First-principles data

We ran r2SCAN on the Ba-Cu-Al compound BaCu9Al2 [No. 141] and found that its enthalpy of formation is -0.07 eV/atom.
When dicopper trioxide [No. 167] is calculated with r2SCAN+U, the enthalpy of formation is -0.48 eV/atom.
We ran r2SCAN+rVV10 on Na2LiBiO4 (sodium lithium bismuth oxide) [No. 2] and found that its enthalpy of formation is -1.60 eV/atom.
When Co1 O1 Re1 Ti3 V1 [No. 109] is calculated with r2SCAN, the enthalpy of formation is -1.03 eV/atom.
When yttrium metaborate [No. 2] is calculated with r2SCAN+rVV10, the enthalpy of formation is -2.94 eV/atom.
We ran r2SCAN on TbBeP [P63/mmc] and found that its enthalpy of formation is -1.12 eV/atom.
We ran r2SCAN on LaBiO4 [P21/c] and found that its enthalpy of formation is -2.17 eV/atom.
We ran r2SCAN on MgTa2B6 [R-3m] and found that its enthalpy of formation is -0.66 eV/atom.